First-principles data

Q: What does DFT-PBEsol give for PbCd₃Te₄ (Amm2)?
A: The average volume per atom is 37.1 Å³ per atom.

Task: estimate the DFT-PBE result for Ni₂Co₂SiGe (P3m1).
Answer: DOS near EF (about ±0.2 eV) 0.763 states/eV per atom, spin polarization around the Fermi energy -16.30 % and maximum site-projected spin moment 0.250 μB